First-principles data

bare, unpassivated amorphous Al2O3, surface Al atom (bonded to 3 O, and to S of the adsorbate; 0.2 Å below the adsorbate-free surface's top heavy atom) beside intact adsorbed H2S, θ = 0.90 nm⁻² by PBEsol ΔSCF on r²SCAN+rVV10 geometries (remark: its lab check passed, but had no case like this; one small patch, and a learned potential made the glass; its calibration, in a metal, may not carry over; at best metastable, as a reacted form is lower) -> core-level Al 2p3/2 binding energy (from the vacuum level of the adsorbate-free surface, calibrated to one measured line) 79.29 eV